Calculated properties

r2SCAN meta-GGA gives MgCdTe2 (P-4m2) an electron effective mass m* of 0.15 mₑ.

AK13 predicts that scheelite SrWO4 (I41/a) (+1.5% uniaxial strain along [110]) (remark: doubtful) has an electron effective mass m* of 4.16 mₑ.

DFT (PBEsol) predicts that MgY2O4 (Cmce) has an electron effective mass m* of 1.11 mₑ.

rev-vdW-DF2 predicts that W2MoSe4Te2 (P3m1) (-0.75% biaxial strain in the (0001) plane) has an electron effective mass m* of 0.48 mₑ.

TASK gives YAgSe2 (R-3m) an electron effective mass m* of 0.79 mₑ.

r2SCAN meta-GGA gives Hg2GeTe4 (I-4) an electron effective mass m* of 0.06 mₑ.

SCAN+rVV10 predicts that C7H9NO2S (P1) (pressurized to 3 GPa) has an electron effective mass m* of 1.71 mₑ.

DFT-LDA gives B2S2O9 (C2) ((001) in-plane biaxial strain of +1%) an electron effective mass m* of 1.02 mₑ.

r²SCAN-L predicts that Ga2IBr (C2/m) has an electron effective mass m* of 0.15 mₑ.

DFT-LDA predicts that RbLaSe2 (R-3m) has an electron effective mass m* of 0.55 mₑ.

SOGGA11 predicts that Cs4F3Br (Pmmm) has an electron effective mass m* of 0.56 mₑ.

WC predicts that SnHgZn2S4 (I-42m) (remark: doubtful) has an electron effective mass m* of 0.63 mₑ.

r2SCAN meta-GGA gives cadmium metatantalate (C2/m) (remark: doubtful) an electron effective mass m* of 0.93 mₑ.

HSE06+D3 predicts that RhTeCl (C2/m) (sheared by +3.6% between the [001] and [010] axes) (remark: doubtful) has an electron effective mass m* of 0.45 mₑ.

optPBE-vdW gives PbCrF4 (C2/m) an electron effective mass m* of 0.62 mₑ.

HISS gives MgZn3Po4 (P-43m) an electron effective mass m* of 0.06 mₑ.

r2SCAN meta-GGA predicts that Cd4Pb3S6Se (R3m) has an electron effective mass m* of 0.74 mₑ.

rVV10 predicts that C6H18N8O6Te2 (P-1) has an electron effective mass m* of 2.46 mₑ.

rVV10 gives C20H16Br2 (P-1) (remark: doubtful) an electron effective mass m* of 1.54 mₑ.

r2SCAN meta-GGA gives beta-bismuth(III) oxide ((001) in-plane biaxial strain of +1%) an electron effective mass m* of 0.36 mₑ.

r²SCAN+D3(BJ) predicts that C5H13Cl3N2Zn (P21) (pressurized to 4 GPa) has an electron effective mass m* of 1.34 mₑ.

rev-vdW-DF2 predicts that PbNb2O2F8 (P-1) (remark: doubtful) has an electron effective mass m* of 4.37 mₑ.

DFT (PBEsol) gives Cs3RhClF5 (Cm) (remark: doubtful) an electron effective mass m* of 3.87 mₑ.

r²SCAN+rVV10+SOC predicts that C4H6N2S2Sn (Pmmn) (pressurized to 1 GPa) has an electron effective mass m* of 1.00 mₑ.